First-principles data

- clean Mo(110), bis(tert-butylimido)bis(dimethylamido)molybdenum adsorbed on a full inhibitor layer of acetic acid (bound by AcOH → C2H3O* + O* + ½ H2; 3.9 per nm²), less one molecule per cell,, 1.54 nm² surface unit cell: optB88-vdW//r2SCAN+rVV10 (remark: not checked against measurements) molecular adsorption energy (negative if bound) -1.44 eV
- clean Cu(111), trimethylaluminium adsorbed, 0.88 nm² surface unit cell: rev-vdW-DF2//r2SCAN+rVV10 (remark: this method missed its lab check on desorption) molecular adsorption energy (negative if bound) -0.74 eV
- amorphous WO3 with 4.1 OH per nm² (a model of tungsten's native oxide), H2O adsorbed on a full inhibitor layer of butanethiol (bound by BuSH + OH* → C4H9S* + H2O; 4.1 per nm²), 1.46 nm² cell: HSE06-D3(BJ)//r2SCAN+rVV10 (remark: r2SCAN+rVV10 missed its lab check on layers' densities and losses; one patch of a glass that a learned potential made) molecular adsorption energy (negative if bound) -0.41 eV
- bare TiN(100) slab, (1-ethyl-1,4-cyclohexadiene)(ethylbenzene)ruthenium adsorbed on a full inhibitor layer of bis(dimethylamino)dimethylsilane (bound by SiMe2(NMe2)2 → SiC4H12N* + C2H6N*; 1.1 per nm²), 1.78 nm² surface unit cell: rev-vdW-DF2//r2SCAN+rVV10 (remark: not checked against measurements; its electronic state is in doubt) molecular adsorption energy (negative if bound) -0.68 eV
- a-Si3N4 surface bearing 4.3 NH2 groups and 4.3 NH groups per nm², (benzene)(1,3-cyclohexadiene)ruthenium adsorbed, 1.16 nm² surface unit cell: r2SCAN+rVV10 (remark: not checked against measurements; one patch of a glass that a learned potential made; the slab has a lower form) molecular adsorption energy (negative if bound) -0.91 eV
- methylated amorphous SiO2 (a model of SiOCH), with 2.8 Si-CH3 and 1.4 OH per nm², H2 adsorbed on a full inhibitor layer of HCOOH (bound by HCOOH + OH* → CHO2* + H2O; 1.4 per nm²), 1.45 nm² cell: HSE06-D3(BJ)//r2SCAN+rVV10 (remark: r2SCAN+rVV10 missed its lab check on layers' densities and losses; one patch of a glass that a learned potential made; the slab may have a lower form) molecular adsorption energy (negative if bound) -0.11 eV
- clean Ru(0001), (cyclopentadienyl)tris(dimethylamido)hafnium adsorbed on a full inhibitor layer of acetylacetone (enol) (bound by Hacac → C5H7O2* + ½ H2; 2.5 per nm²), 1.57 nm² surface unit cell: optB88-vdW//r2SCAN+rVV10 (remark: not checked against measurements) molecular adsorption energy (negative if bound) -1.21 eV
- amorphous Al2O3 with 7.2 OH/nm², MoCl5 adsorbed on a full inhibitor layer of HCOOH (bound by HCOOH + OH* → CHO2* + H2O; 4.5 per nm²), 1.11 nm² surface unit cell: optB88-vdW//r2SCAN+rVV10 (remark: not checked against measurements; one patch of a glass that a learned potential made; the slab has a lower form) molecular adsorption energy (negative if bound) -1.47 eV
- clean W(110), HfCl4 adsorbed on a full inhibitor layer of tris(dimethylamino)(methyl)silane (bound by SiMe(NMe2)3 → SiC5H15N2* + C2H6N*; 1.3 per nm²), less one molecule per cell,, 1.48 nm² surface unit cell: optB88-vdW//r2SCAN+rVV10 (remark: not checked against measurements) molecular adsorption energy (negative if bound) -2.94 eV
- amorphous HfO2 with 6.7 OH per nm², HfCl4 adsorbed on a full inhibitor layer of ethanol (bound by EtOH + OH* → C2H5O* + H2O; 5.9 per nm²), less one molecule per cell,, 1.19 nm² cell: rev-vdW-DF2//r2SCAN+rVV10 (remark: not checked against measurements; it binds more strongly between the inhibitors; one patch of a glass that a learned potential made) molecular adsorption energy (negative if bound) -0.52 eV
- clean Co(0001), tetrakis(dimethylamido)hafnium adsorbed on a full inhibitor layer of bis(dimethylamino)dimethylsilane (bound by SiMe2(NMe2)2 → SiC6H17N2* + ½ H2; 0.7 per nm²), 1.47 nm² surface unit cell: rev-vdW-DF2//r2SCAN+rVV10 (remark: not checked against measurements; the inhibitors move aside, over an unknown barrier) molecular adsorption energy (negative if bound) -1.61 eV
- hydroxylated monoclinic ZrO2(-111), with 4.5 bridging OH per nm², H2 adsorbed on a full inhibitor layer of aniline (bound by aniline + OH* → C6H6N* + H2O; 2.3 per nm²), 1.33 nm² cell: r2SCAN+rVV10 (remark: this method missed its lab check on layers' densities and losses) molecular adsorption energy (negative if bound) -0.08 eV